{"formula": "Na2Ca3Si6O16", "sg": "P-1, triclinic", "xc": "r²SCAN", "modulus of elasticity in shear [GPa]": 39.6, "modulus of elasticity [GPa]": 101, "Poisson ratio (ν)": 0.27, "calculated density [g/cm^3]": 2.74, "hydrostatic bulk modulus [GPa]": 71.1, "universal elastic anisotropy index": 0.73}
{"formula": "LaRuRhB2", "sg": "F222, orthorhombic", "xc": "r²SCAN", "modulus of elasticity in shear [GPa]": 60.5, "modulus of elasticity [GPa]": 163, "Poisson ratio (ν)": 0.34, "calculated density [g/cm^3]": 8.00, "hydrostatic bulk modulus [GPa]": 174, "universal elastic anisotropy index": 0.64}
{"formula": "RhV4S8", "sg": "P-1", "xc": "r²SCAN", "modulus of elasticity in shear [GPa]": 48.8, "modulus of elasticity [GPa]": 120, "Poisson ratio (ν)": 0.23, "calculated density [g/cm^3]": 4.22, "hydrostatic bulk modulus [GPa]": 73.1, "universal elastic anisotropy index": 0.22}
{"formula": "GdPt", "sg": "Pnma, orthorhombic", "xc": "r²SCAN", "modulus of elasticity in shear [GPa]": 32.9, "modulus of elasticity [GPa]": 89.6, "Poisson ratio (ν)": 0.36, "calculated density [g/cm^3]": 12.9, "hydrostatic bulk modulus [GPa]": 106, "universal elastic anisotropy index": 0.43}